{"compound": "Tl2ScAlF8", "space_group": "I4/mmm", "method": "r²SCAN", "remark": "doubtful: the cell and its end members may not have kept one structure", "energy of mixing from TlAlF4 and TlScF4 in the P4/mmm structure [meV/atom]": -9.232}